{"compound": "clean P-terminated Si(001)-(2×1)", "system": "neutral S atom on Si's site, lateral cell area of 2.36 nm²", "method": "HSE06-D3(BJ)//r2SCAN+rVV10", "remark": "r2SCAN+rVV10 missed its lab check; its electronic state is in doubt; may include the trapping of the dopant's carrier; the dopant has lost some of that site's bonds", "E_seg(9→4), inter-row site, negative = favourable [eV]": -0.17}
{"compound": "HfO2 on Si(001)", "system": "added N atom (bonded to 3 Si at 1.83 to 1.84 Å; 1.2 Å into the Si from the interface) at a Si dangling bond (backed by three Si) with N in place of the Si (charge 0; 1.2 Å into the Si from the interface) in a stack", "method": "HSE06 ΔSCF", "remark": "atoms' shifts narrowly missed their lab check; one small model of the interface", "N 1s BE (vs. Si VBM, calibrated to one measured peak) [eV]": 396.84}
{"compound": "amorphous oxide with a metal composition of In:Ga:Zn = 10:1:1", "system": "O atom (neighbours Zn at 1.88 Å (which has 4 O), In at 2.08 Å (6 O), Zn at 2.11 Å (5 O), In at 2.40 Å (6 O); 2.57 Å from the defect) at interstitial H (charge -1; as H on metal; nearest metals Zn at 1.8 Å, In at 1.9 Å, In at 2.9 Å, In at 3.3 Å and In at 3.4 Å)", "method": "HSE06 ΔSCF on r2SCAN geometries", "remark": "not checked against measurements; a learned potential made the glass; the structure isn't a minimum in HSE06; usually not the lowest form at this charge; without the cell's charged background, about 0.2 eV higher per unit of positive charge", "O 1s BE shift vs. mean O BE of the defect-free film [eV]": -0.72}
{"compound": "rutile (O2Ti)", "system": "defect pair of substitutional Al on the Ti site and the H interstitial, charge -1, spin 1/2, about C1 symmetry, nucleus: O with 3 Ti at 1.88 to 2.03 Å, 2.03 Å from the atom with the most spin", "method": "PBEsol on HSE06 geometries", "a_iso(¹⁷O) [MHz]": 3.62, "¹⁷O anisotropic HFCC A_aniso (A∥ = A_iso + 2A_aniso) [MHz]": -1.72, "¹⁷O nuclear quadrupole coupling e²Qq/h [MHz]": 0.99, "integrated spin magnetization in the atom's Voronoi volume [electrons]": 0.011}
{"compound": "hydroxylated monoclinic HfO2(001), with 7.6 bridging OH per nm², then modified (OH replaced by Br: 5.7 per nm²)", "system": "recoil ejection of HfBr from the surface, single trajectory, E_recoil = 15.82 eV, HfBr with its bridging ligands kicked collectively along the outward normal, 4 Hf–O + 1 Hf–Br + 1 Br–Hf bonds to the surface, Hf depth 2.67 Å below the top atom, cell area 1.06 nm², 0 K, leaving fragment = kicked atoms + ligands still attached − any lost", "method": "r2SCAN molecular dynamics", "remark": "may be off, as the trajectory didn't conserve energy well", "Δz_frag at t = 16.3 fs [Å]": 0.55, "Δz_frag at t = 31.3 fs [Å]": 1.00, "Δz_frag at t = 50.8 fs [Å]": 1.52, "Δz_frag at t = 71.8 fs [Å]": 2.00, "Δz_frag at t = 98.8 fs [Å]": 2.52, "Δz_frag at t = 128.8 fs [Å]": 3.00}
{"compound": "a-InGaO (In:Ga = 1:5)", "system": "In atom (with a share of the trapped electrons; neighbours O at 2.14, 2.16, 2.29 and 2.41 Å; nearest metal Ga at 2.66 Å; 1.81 Å from the defect) at an O vacancy (charge 0; the missing O was bonded to 1 In and 2 Ga; nearest metals In at 1.8 Å, Ga at 1.8 Å, Ga at 3.0 Å, Ga at 3.1 Å and Ga at 3.5 Å)", "method": "HSE06 on r2SCAN geometries", "remark": "such values missed their lab check, which had only other elements; a learned potential made the glass", "¹¹⁵In quadrupolar coupling constant C_Q [MHz]": -326, "electric-field-gradient (EFG) asymmetry η": 0.33}
{"compound": "N ingress at the Si-terminated (112) face of WSi2 (tetragonal)", "system": "9.7 N/nm² adlayer (8/cell), weakest-bound atom, subsurface ≤ 2.15 Å deep → 2.15–4.3 Å deep, most stable site of each range, rest on the surface", "method": "BEEF-vdW on rescaled rev-vdW-DF2 geometries", "remark": "not checked against measurements; the layer reconstructs the surface, and other reconstructions may be lower", "overall barrier height excluding zero-point energy [eV]": 3.14}
{"compound": "Ge(100)-(2×1), with one H on each dimer atom", "system": "etch step (*Ge)2(*GeH)Ge(OH) + H2O(g) → (*Ge)(*GeH)Ge(OH)2 + *GeH (H2O breaking the Ge-Ge back bond), 1.28 nm² cell", "method": "rev-vdW-DF2//r2SCAN+rVV10", "remark": "not checked against measurements", "ΔE_ads prior to reaction (< 0 when bound) [eV]": -0.47, "energy change on forming the product from the separated reactants [eV]": 0.47}
{"compound": "wurtzite ZnS doped with 33.3% Ca on the cation sites", "system": "fully relaxed, single Zn32Ca16S48 SQS", "method": "r2SCAN+rVV10", "effective number of nearest neighbors of Zn": 3.9, "d_mean(Zn), bond length [Å]": 2.350, "effective number of nearest neighbors of Ca": 4.4, "d_mean(Ca), bond length [Å]": 2.711, "effective number of nearest neighbors of S": 3.6, "d_mean(S), bond length [Å]": 2.412}
{"compound": "the reaction CH3CH(CH2)O* → CH3CHCH2* + O* on Si/Ti-terminated Ti5Si3(0001)", "method": "r2SCAN+rVV10//rev-vdW-DF2", "remark": "not checked against measurements; run without spin, with rev-vdW-DF2's change with spin added; the program warned about an electronic state; an adsorbed atom has sunk below the surface", "reaction energy at infinite separation of the adsorbed species [eV]": -2.58}
{"compound": "amorphous oxide with a metal composition of In:Ga:Zn = 5:1:3", "system": "O atom (bonded to 1 In and 2 Zn; to 2 In and 2 Zn without the defect; 2.46 Å from the defect) at an O vacancy with one H 2.4 Å away (charge -1; as H on metal; the missing O was bonded to 2 In, 1 Ga and 1 Zn; the metals nearest to the vacant site are In at 1.5 Å, In at 1.8 Å, Zn at 2.6 Å, Ga at 2.9 Å and Zn at 3.7 Å)", "method": "LAK on r2SCAN geometries", "remark": "such values missed their lab check; a learned potential made the glass; it may ionize in a larger cell; metals trap two of the electrons, and in HSE06 such forms are almost never as stable as charge +1", "electric quadrupole coupling constant C_Q of the O-17 nucleus [MHz]": 3.14}
{"compound": "oxygen vacancy (V_O) in the vicinity of the HfO2/GaAs(110) interface", "system": "d = 5.4 Å from interface 1 (upper GaAs(110)/a-HfO2 interface) into amorphous HfO2, coordinated by 3 Hf", "method": "TASK", "remark": "one site in one model; the glass itself may hold the carrier; not converged with the cell's size; a lower structure may be missing; the same calculation in HSE06 missed its lab check", "(+2/0) charge transition level above the VBM of GaAs [eV]": 1.15}
{"compound": "gas-phase insertion Pt(CH3)3Cp + SiF2 → Pt(SiF2CH3)(CH3)2Cp", "method": "transition-state theory with Eckart tunneling on ωB97M-V//ωB97X-D3(BJ)", "remark": "this method missed its lab check on rates; spin-contaminated; may be far slower at low pressure", "common logarithm of the limiting high-pressure reaction probability per collision at 100 °C": -20.1, "common logarithm of the limiting high-pressure reaction probability per collision at 200 °C": -17.1, "common logarithm of the limiting high-pressure reaction probability per collision at 300 °C": -15.0, "common logarithm of the limiting high-pressure reaction probability per collision at 400 °C": -13.6}
{"compound": "pristine (10-10) face of AlN", "system": "ordered monolayer of the carboxylic acid C19H38O2 (R-COOH → RCOO* + H*, R = octadecyl, H* on a surface anion)", "method": "BEEF-vdW on rev-vdW-DF2 geometries", "remark": "this kind of calculation missed its lab check", "energetically most favorable coverage on a per-molecule basis (out of 2.59, 3.24 and 4.32) [molecules/nm²]": 3.24}
{"compound": "reaction Ni(iPr-amd)2* → Ni(iPr-amd)* + iPr-amd* on Al/Ni-terminated NiAl(110) precovered with 3.0 C2H5 per nm²", "system": "1.64 nm² cell, iPr-amd: N,N'-diisopropylacetamidinate", "method": "RPBE//rev-vdW-DF2", "remark": "the surface itself rearranges; any barrier to entering the layer is left out; DFT didn't follow the whole path", "TS energy vs. gas-phase reactant [eV]": 3.16}
{"compound": "CoCp2 adsorbed on a free monolayer of WSe2", "system": "adsorbed without dissociation, 0.66/nm²", "method": "r2SCAN+rVV10", "remark": "the gap nearly closes, so it's sensitive to the cell and method", "nearest nonbonded approach of adsorbate H to surface Se [Å]": 2.97, "largest adsorption-induced change in Co-C bond length [Å]": -0.074, "largest Δd(C-C) on adsorption [Å]": 0.033}
{"compound": "gas-phase protonolysis Ti(CH3CH(CH3)O)4 + CH3OH → Ti(CH3CH(CH3)O)3(CH3O) + CH3CH(CH3)OH", "method": "transition-state theory with Eckart tunneling on ωB97M-V//ωB97X-D3(BJ)", "remark": "this method missed its lab check on rates", "log10 of the high-pressure-limit rate constant (cm³ molecule⁻¹ s⁻¹) at 100 °C": -16.3, "log10 of the high-pressure-limit rate constant (cm³ molecule⁻¹ s⁻¹) at 200 °C": -16.1, "log10 of the high-pressure-limit rate constant (cm³ molecule⁻¹ s⁻¹) at 300 °C": -15.9, "log10 of the high-pressure-limit rate constant (cm³ molecule⁻¹ s⁻¹) at 400 °C": -15.8}
{"compound": "shorted LaNiO3(001)/BaTiO3(001)/LaNiO3(001) MFM stack (tetragonal P4mm ferroelectric, NiO2 electrode termination)", "system": "BaO-terminated film of 17 cation planes, cubic perovskite LaNiO3 electrodes coherently strained to the film, sharp interfaces, monodomain", "method": "PBEsol in Quantum ESPRESSO on r2SCAN+rVV10 geometries", "remark": "the same calculation in HSE06 missed its lab check; sensitive to spin; a band edge is near the Fermi level in r2SCAN+rVV10, so carriers may spill into the film", "Φ_n (P pointing away from the interface) [eV]": 1.66, "φ_Bn at the interface where P points from the film into the electrode [eV]": 1.14, "Schottky barrier for holes Φ_Bp (P away from the contact) [eV]": 0.14, "hole SBH at the interface on the head side of the polarization vector [eV]": 0.67}
{"compound": "exchange reaction GaH(C2H5)2(g) + AlH3(g) → GaH2(C2H5)(g) + AlH2(C2H5)(g)", "method": "collision-limit rate theory on CCSD(T)//ωB97X-D3(BJ)", "remark": "not checked against measurements; no saddle was found, and the real rate may be far lower", "upper-bound log₁₀[k_∞(100 °C)/(cm³ molec⁻¹ s⁻¹)]": -9.4, "upper-bound log₁₀[k_∞(200 °C)/(cm³ molec⁻¹ s⁻¹)]": -9.3, "upper-bound log₁₀[k_∞(300 °C)/(cm³ molec⁻¹ s⁻¹)]": -9.3, "upper-bound log₁₀[k_∞(400 °C)/(cm³ molec⁻¹ s⁻¹)]": -9.2}
{"compound": "the gas-phase reaction Hf(CH3O)(MeCp)2(CH3) + cyclo[NHSiH2NHSiH2] → Hf(NHSiH2NHSiH2(cyclo[C(CH3)CHCHCHCH]))(CH3O)(MeCp)(CH3)", "system": "second reactant: a molecular model of a silazane ring of two Si; surface modeled: silicon nitride", "method": "PW6B95-D3(BJ)//ωB97X-D3(BJ)", "remark": "not checked against measurements; the new group bends back onto the metal, which a surface may not allow; a structure keeps a stray imaginary mode", "heat of reaction ΔH at 298 K [kJ mol⁻¹]": 18.0}
{"compound": "wurtzite GaN", "space_group": "P63mc, no. 186", "system": "defect pair of substitutional B on the Ga site and substitutional Mn on the Ga site, charge 0, spin 2, about C1 symmetry, nucleus: Ga with 4 N at 1.93 to 1.99 Å, 3.12 Å from the atom with the most spin", "method": "PBEsol on HSE06 geometries", "nuclear quadrupole coupling constant (NQCC) of gallium-69 [MHz]": -7.10, "integrated spin magnetization in the atom's Voronoi volume [electrons]": 0.013}
{"compound": "polar o-Hf0.5Zr0.5O2 co-doped with cation-site Sc (6.25%) and anion-site H (3.12%)", "system": "stress-free, one SQS (Hf15Zr15Sc2O62H2), homogeneous switching, polar layers become spacers and spacers become polar", "method": "LDA", "remark": "not checked against measurements", "energy difference between the reversed and initial states at fixed dopant positions [meV per formula unit]": 20.7, "P_s along c (ΔP/2) [μC/cm2]": 55.1}
{"compound": "thermal ALD of CoSi from sequential [Co(iPr-amd)2] and then Si2H6 pulses on mixed Co/Si-terminated CoSi(100)", "system": "doses: 10 Pa for 2 s then 100 Pa for 10 s, with 5 s purges, iPr-amd: N,N'-diisopropylacetamidinate", "method": "a mean-field microkinetic model on rev-vdW-DF2 (worse than guessing on published processes)", "remark": "this model missed its lab check; growth from the precursor alone may be false; the precursor already loosens a ligand as it lands; the model has no sink for the precursor's carbon, so any that stays limits growth; no growth of CoSi, with solid SiC favoured; that may be false, as this functional puts deposition too far uphill", "net per-cycle Co growth at 300 °C [atoms/nm²]": 0.00, "net per-cycle Si growth at 300 °C [atoms/nm²]": 0.00}
{"compound": "surface reaction CH3CH2I* → C2H5* + I* over Ru(0001) in the presence of 2.5 adsorbed acac groups per nm²", "system": "1.59 nm² cell, acac: acetylacetonate", "method": "RPBE//rev-vdW-DF2", "remark": "not checked against measurements", "reaction energy at infinite separation of the adsorbed species [eV]": -2.06}
{"compound": "Ga2O3 (amorphous)", "system": "reaction Ga-O + HBr → Ga-Br + H-O of one molecule with one Ga-O bond, for one representative 1.84 Å Ga–O bond, attacked Ga coordinated by 4 O, leaving O by 3 Ga, at 114° and 114° to the breaking bond", "method": "r2SCAN on r2SCAN+rVV10 geometries", "remark": "the same calculation in r2SCAN+rVV10 missed its lab check on reaction energies; a learned potential made the glass; other bonds change too; the search is unsure in glasses with a metal; the molecule falls apart with no barrier; the attacked bond doesn't fully break; includes a lasting rearrangement of the glass", "reaction energy relative to the gas-phase molecule and the pristine glass (negative = exothermic) [eV]": 1.73}
{"compound": "otherwise clean (110)-oriented InSb surface", "system": "reaction AsH2C(CH3)3(g) + CH3* → AsHC(CH3)3* + CH4(g) (exchange with a surface group; the molecule's H atom bonds to the surface group's C atom, and the rest of the molecule stays on the surface) at a surface In atom, with an H-terminated Sb neighbour, 1.80 nm² supercell", "method": "RPBE//r2SCAN+rVV10", "remark": "not checked against measurements", "activation energy from the adsorbed state [eV]": 1.18, "saddle-point energy relative to the separated reactants [eV]": 1.15, "reverse reaction barrier relative to the adsorbed product state [eV]": 1.61}
{"compound": "clean C54-TiSi2(001)", "system": "Ru atom (bonded to 4 C, and to 2 Si and 2 Ti of the surface) of intact adsorbed RuCp2, θ = 0.64 nm⁻²", "method": "RPBE ΔSCF on r2SCAN+rVV10 geometries", "remark": "not checked against measurements; the thin slab distorts; the surface is metastable, as it has a lower form; partly dissociated, with a bond stretched by over 18%; a bond of the surface opens; less sure for a transition metal in a compound", "core-level Ru 3d5/2 binding-energy shift (relative to Ru bonded to 10 C in gaseous RuCp2, after adding the adsorbate-free surface's work function) [eV]": -2.76}
{"compound": "clean (0001)-oriented α-Al2O3 surface", "system": "surface Al atom (bonded to 3 O, and to C of the adsorbate; 0.3 Å above the adsorbate-free surface's top heavy atom) beside intact adsorbed CF2, θ = 0.73 nm⁻²", "method": "HSE06 ΔSCF on r2SCAN+rVV10 geometries", "remark": "its lab check passed, but had no case like this; at best metastable, as a reacted form is lower", "binding energy offset of the aluminum 2p3/2 photoemission peak from the substrate's own peak [eV]": 0.09}
{"compound": "α-cristobalite SiO2(101) with 4.9 single silanols per nm²", "system": "band of the torsion of OH bonded to Ru (mixed with the torsion of OH bonded to Si; one mode per cell) at the reacting site after the step O-Ru(C5H5)* + H2O → O-Ru(OH)* + CpH (earlier: RuCp2 binds at O-H and loses Cp as CpH), 1.6 nm² cell", "method": "r2SCAN+rVV10", "remark": "such values missed their lab check in r2SCAN+rVV10; the product may have lower forms; less sure, as it couples to atoms that were held", "harm. freq. [1/cm]": 451, "harmonic vibrational frequency upon H-to-D isotopic substitution [1/cm]": 321}
{"compound": "zincblende GaP", "space_group": "F-43m, no. 216", "system": "defect pair of a missing Ga atom and the H interstitial, charge 0, spin 1, about C3v symmetry, nucleus: P with 3 Ga at 2.34 to 2.36 Å, with the most spin, mean of 3 alike", "method": "HSE06", "remark": "the isotropic part lacks core polarization", "A_iso(³¹P) [MHz]": 210, "dipolar ³¹P hyperfine coupling T (A∥ = A_iso + 2T) [MHz]": 76.0}
{"compound": "amorphous In-Ga oxide (In:Ga = 1:2)", "system": "In atom (bonded to 5 O at 2.00 to 2.36 Å), defect-free, quenched sample 6", "method": "HSE06 on r2SCAN geometries", "remark": "such values missed their lab check, which had only other elements; a learned potential made the glass", "¹¹⁵In quadrupolar coupling constant C_Q [MHz]": -319}
{"compound": "Mo3Si", "space_group": "Pm-3n, no. 223", "system": "Ar interstitial migration", "method": "PBEsol on rescaled r2SCAN geometries", "remark": "not checked against measurements; the small cell strains the interstitial, raising its energy", "3D migration energy barrier E_m without zero-point correction [eV]": 0.42, "E_m for 3D diffusion (incl. r2SCAN ZPE) [eV]": 0.40}